First-principles data

At the AM05 level, tetragonal Ru4CoNi3Al8 (I4/mmm, tetragonal) (remark: doubtful: it includes the strain energy of another functional's geometry) shows an energy of mixing from RuCoAl2 and RuNiAl2 in the P4/mmm structure of -9.283 meV/atom.